1. perovskite SrTiO3:Pb (1 Pb_Sr per 8 f.u.), stress-free, space group R3: r²SCAN+rVV10 (remark: not checked against measurements) average distance from Sr to its bonded neighbors 2.742 Å, minimum Sr bond distance d_min 2.643 Å, effective co-ordination number of strontium 11.6, maximum atomic displacement of Sr relative to its ideal position 0.08 Å, average distance from Pb to its bonded neighbors 2.755 Å, minimum Pb bond distance d_min 2.653 Å
2. a free-standing (0001) film of 6 cation layers cut from hexagonal (P-3m1) La2O3, indexed on a 3.9 × 3.9 × 6.1 Å cell, 2×2 cell, bare, doped with 2 Sr for La and 1 O vacancy per 53 Å² cell, dopants in the second cation layer: one-shot HSE06 on r²SCAN+rVV10 orbitals and geometries (remark: not checked against measurements) solution energy (taking up rock-salt SrO and giving off hexagonal La2O3) 0.617 eV per Sr
3. amorphous indium gallium zinc oxide with an atomic ratio of In:Ga:Zn = 1:2:1, O atom (bonded to 3 Ga; 3.06 Å from the defect) at an O vacancy holding one H (charge -1; as H on metal; the missing O was bonded to 1 In and 2 Ga; nearest metals Ga at 1.7 Å, Ga at 2.1 Å, Ga at 2.5 Å, In at 3.2 Å and In at 3.4 Å): LAK on r²SCAN geometries (remark: such values missed their lab check; a learned potential made the glass; metals trap two of the electrons, and in HSE06 such forms are almost never as stable as charge +1; includes a lasting rearrangement of the glass) NQCC C_Q for ¹⁷O 5.54 MHz
4. amorphous indium gallium zinc oxide with an atomic ratio of In:Ga:Zn = 2:3:1, O atom (neighbours Ga at 1.79 Å (which has 4 O), In at 2.01 Å (5 O), Zn at 2.03 Å (5 O); 2.15 Å from the defect) at an O vacancy holding one H (charge +1; as H on metal; the missing O was bonded to 2 In and 2 Ga; nearest metals In at 2.1 Å, Ga at 2.2 Å, Ga at 2.4 Å, In at 2.5 Å and Zn at 2.9 Å): r²SCAN ΔSCF (remark: not checked against measurements; a learned potential made the glass; without the cell's charged background, about 0.2 eV higher per unit of positive charge) ΔEB(O 1s) with respect to the pristine-film O average -0.44 eV